{"compound": "ordered Zr0.5Ti0.5Se2", "space_group": "No. 10", "method": "DFT (LDA)", "remark": "doubtful: it includes the strain energy of another functional's geometry", "energy relative to the composition-weighted average of TiSe2 and ZrSe2 in their P-3m1 forms [meV/atom]": 23.20}